Y2Ti2O5Te2 (I4/mmm, No. 139) was studied in r2SCAN+rVV10, where its DOS at E_F equals 0.17 per eV per atom. Within r2SCAN, Sr2Au7Bi (P-4m2, No. 115) is found to have a CIELAB lightness L* of 79, an a* coordinate in CIELAB color space of 4, a CIE b* of 10 and a C* of 11. CaNi4As2 (P42/mnm, No. 136) was studied in r2SCAN, where its DOS at E_F equals 0.70 per eV per atom. BaGdCo2O5 (P4/mmm, No. 123) was studied in r2SCAN+U, where its bare intraband plasma frequency ħω_p equals 2.57 eV, its minimum unscreened plasma energy over polarizations equals 0.11 eV, its lowest plasmon energy equals 1.37 eV, its width of the transparent region above the plasmon frequency equals 0.02 eV, its opaque-surface solar absorptance α_sol equals 76 % and its T_vis of a 10 nm film equals 86 %. Within r2SCAN, CaAuP (Pnma, No. 62) is found to have a r2SCAN band gap without spin-orbit coupling of 0.84 eV. Within r2SCAN, Co5GaB2 (Immm, No. 71) is found to have a saturation magnetization of 0.89 T and a DOS spin polarization at E_F of -35 %. Y2Br5 (P21/m, No. 11) was studied in r2SCAN+rVV10, where its conduction-band effective mass equals 1.70 m_0. Within r2SCAN, Mg3Rh3In (R-3m) is found to have a Rh 4d projected DOS at the Fermi level (states/eV per Rh atom) of 0.30, an In 5s projected DOS at the Fermi level (states/eV per In atom) of 0.054 and an In 5p projected DOS at the Fermi level (states/eV per In atom) of 0.38. Ba4Ta2O9 (P-3c1, No. 165) was studied in r2SCAN + SOC, where its r2SCAN+SOC band gap equals 4.23 eV. Within r2SCAN, Y2TiGaN (P4/mmm, No. 123) is found to have a magnitude of the N quadrupole coupling constant of 1.17 MHz and a frequency of the uppermost N NQR line of 0.874 MHz. Hf3Pt3Sb4 (I-43d, No. 220) was studied in r2SCAN, where its Bader volume averaged over Hf sites equals 14.7 Å³, its Bader volume averaged over Pt sites equals 23.4 Å³ and its Bader volume averaged over Sb sites equals 23.4 Å³. Within r2SCAN, VFeIrGa (F-43m) is found to have a reflection dip wavelength λ_dip of 540 nm and a reflectivity at the dip of 51 %.